compound  space group  case  method  result
Sr$_2$GeO$_4$ (strontium orthogermanate)  P$\bar{3}$m1  temperature: 300, mass of: Sr, mass: 40.1  Boltzmann equation in the hybrid HSE06, with Sr's mass set to 40.1  mean lattice thermal conductivity at 300 K by the Boltzmann equation in HSE06, with one element's mass changed 2.23 W/(m K); lattice thermal conductivity in its best direction at 300 K by the Boltzmann equation in HSE06, with one element's mass changed 3.54 W/(m K); lattice thermal conductivity in its worst direction at 300 K by the Boltzmann equation in HSE06, with one element's mass changed 1.57 W/(m K); ratio of the best direction's lattice thermal conductivity to the worst's at 300 K by the Boltzmann equation in HSE06, with one element's mass changed 2.26; mean lattice thermal conductivity with one isotope of each element at 300 K by the Boltzmann equation in HSE06, with one element's mass changed 2.24 W/(m K); mean width of the phonons, as a share of their frequency, at 300 K by the Boltzmann equation in HSE06, with one element's mass changed 3.67 %
Sc3Se3S  Pm-3m  -  r²SCAN+rVV10, with independent particles  film's extinction coefficient k at 193 nm 1.49; film's refractive index n at 193 nm 1.60
Cu$_2$ZnGeSe$_2$S$_2$  Pmn2$_1$  -  r²SCAN with independent particles and HSE06's gap, at long wavelengths  long-wave birefringence by independent particles 0.056; long-wave refractive index by independent particles 2.76
ZnRuO4  P2/c  -  r2SCAN  formation energy -1.1 eV per atom
ordered Hf$_{0.875}$Zr$_{0.125}$O$_2$  P1  -  r2SCAN  density 9.90 g/cm³; energy above competing phases 20 meV/atom; cohesive energy 7.76 eV/atom
rhodium tin sulfide RhSnS  P2$_1$/c  temperature: 600, bands: hse06, doping: 19  Boltzmann transport in two models of scattering (r²SCAN's bands fitted to HSE06's, with spin-orbit coupling)  two-signed Seebeck coefficient at 600 K -238 μV/K
RbNa$_2$AsO$_4$  I$\bar{4}$2m  -  r2SCAN  bulk modulus 47 GPa
intermetallic Mn$_5$Al  Cmmm  -  r²SCAN, with independent particles  film's extinction coefficient k at 365 nm 2.58; film's refractive index n at 365 nm 2.49
K$_3$Se$_2$S  P$\bar{6}$2m  -  r2SCAN  density 2.56 g/cm³; energy above competing phases 0 meV/atom; cohesive energy 2.88 eV/atom
C15 YCo$_2$  -  (111) face  r2SCAN  work function 2.6 eV
LiTlCdSe3  Cm  -  a model fitted to full electron-phonon transport (PBEsol, on bands fitted to HSE06's, with spin-orbit coupling)  peak power factor with electrons 6.2 μW/(cm K²)
Cu2MgSiSe4  Pmn21  temperature: 600, carriers: holes, doping: 19  r2SCAN  mobility of holes at 600 K by AMSET along the second-best axis 5 cm²/(V s); share of polar phonons in the pure crystal's scattering of holes at 600 K 97 %; rate at which polar phonons scatter holes in the pure crystal at 600 K 131.6 per ps; mobility with 10¹⁹ holes per cm³ at 600 K by AMSET 7 cm²/(V s); conductivity with 10¹⁹ holes per cm³ at 600 K by AMSET 12 S/cm; peak power factor with holes at 600 K by AMSET along the best axis 14.4 μW/(cm K²)